When a neutral S vacancy (site 1 of 2) in Zn3S2Se (Cm) (under +1.2% of biaxial strain in the (11-20) plane ({110} on the underlying cubic axes), 24-atom cell) is calculated with PBE, the calculated widest gap near the Fermi level is 1.188 eV and the calculated gap between filled and empty levels is 1.188 eV.
When B20 NiSi (P213) is calculated with r²SCAN+rVV10, the density of states within about 0.2 eV of the Fermi level is 0.312 states/eV per atom.
When the (001) surface plane of fcc Co (8.7 Å film) is calculated with PBEsol, the mean distance to the nearest neighbour is 2.426 Å, the distance between the film's outermost nuclei is 6.864 Å and the shortest distance between two atoms is 2.418 Å.
We ran SCAN on the (001) surface plane of MnP-type PtGe (9.2 Å film) (remark: doubtful) and found that its density of states within about 0.2 eV of the Fermi level is 0.426 states/eV per atom.
Experimentally, Ta2Si (I4/mcm) has a = 6.1 Å (tetragonal) and a density of 13.54 g/cm³ (X-ray). We ran PBEsol on tetragonal Ta2Si (I4/mcm, No. 140) and found that its lattice constant a is 6.144 Å, its lattice constant c is 5.044 Å, its density is 13.61 g/cm³, its mean distance to the nearest neighbour is 2.589 Å and its shortest distance between two atoms is 2.522 Å.
We ran optB88-vdW on the (11-20) surface plane of alpha-GeTe (R3m, No. 160) (10.4 Å film) and found that its ionization energy is 4.75 eV.
We ran rVV10 on monoclinic SnPbGe2Se2S2 (Pm, No. 6) and found that its energy of mixing from SnPbGe2Se4 and SnPbGe2S4 in the Pm structure is -10.52 meV/atom.
We ran RPBE on cubic Ru3Sb (Pm-3m, No. 221) (remark: doubtful: it includes the strain energy of another functional's geometry) and found that its formation energy is 0.40 eV/atom.